Calculated properties

ordered ZnS0.5Te0.5 (R3m), +0.75% uniaxial strain along [0001] / PBEsol / energy relative to the unstrained cell: 0.407 meV/atom / uniaxial stress, positive in tension: 0.735 GPa